Simulation summary

CuMn2Se4 (#227) was studied in r²SCAN, where its elastic constant C11 equals 94.1 GPa, its elastic constant C12 equals 60.5 GPa and its elastic constant C44 equals 31.8 GPa.
MnN3Ra3 (#176) was studied in r2SCAN+rVV10, where its orbital-resolved DOS at EF for Ra 6d (eV⁻¹ per Ra atom) equals 0.097, its orbital-resolved DOS at EF for Mn 3d (eV⁻¹ per Mn atom) equals 0.80 and its orbital-resolved DOS at EF for N 2p (eV⁻¹ per N atom) equals 0.23.
CaLaPd (#14) was studied in r²SCAN, where its ε″ (interband, 0.5 eV) equals 54, its ε″ (interband, 0.75 eV) equals 39, its ε″ (interband, 1 eV) equals 28, its ε″ (interband, 1.25 eV) equals 24, its ε″ (interband, 1.5 eV) equals 20 and its ε″ (interband, 2 eV) equals 12.
C3H10ClN3S (#2) was studied in r2SCAN+rVV10, where its electron effective mass equals 3.80 m_0.
CaCuSe3Y (#63) was studied in r2SCAN shifted to the HSE06 gap, where its refractive index in the long-wavelength limit equals 2.61, its electronic dielectric constant equals 6.79, its n(589 nm) equals 2.84, its static electronic birefringence equals 0.052, its 589 nm birefringence equals 0.059 and its lowest photon energy with direct absorption coefficient α_dir ≥ 1 μm⁻¹ equals 2.51 eV.
Within r²SCAN, Al2Mn2V3 (#166) is found to have an electric field gradient Vzz at Mn of -2.12 ×10²¹ V/m², an EFG asymmetry parameter η at the Mn site of 0.00, an absolute value of eQV_zz/h at the manganese nucleus of 16.9 MHz, a highest zero-field quadrupole resonance frequency of the Mn nuclei of 5.07 MHz, an electric field gradient Vzz at Al of 0.74 ×10²¹ V/m² and an EFG asymmetry parameter η at the Al site of 0.00.
AuBaSb (#187) was studied in HSE06, where its theoretical energy gap including spin-orbit interaction equals 0.00 eV.
C13H13NO3 (#4) was studied in r2SCAN+rVV10, where its E_hull equals 236 meV/atom, its E_coh equals 4.98 eV/atom and its calculated density equals 1.44 g/cm^3.